With rev-vdW-DF2, we obtain for MgCp2 adsorbed on bare RuAl(110) (associative (non-dissociative) adsorption at 1.00 nm⁻²) (remark: partly dissociated, with a bond stretched by over 18%; at best metastable, as a reacted form is lower in r2SCAN+rVV10) a shortest Mg-Ru bond length between adsorbate and surface of 2.72 Å.